Calculations on a crystal of SnS grown at anion share 1 and a temperature of 450 °C, with lithium doping of 10^19 per cm³ with VASP (PBEsol with hybrid band edges) yield a log₁₀ of the free-hole density n_h in cm⁻³ of 19.22, a log₁₀ of the charge carried by compensating defects in e per cm³ of 13.32, a log₁₀(solubility/cm⁻³) of 19.88 and a thermodynamic supersaturation of -0.241 eV.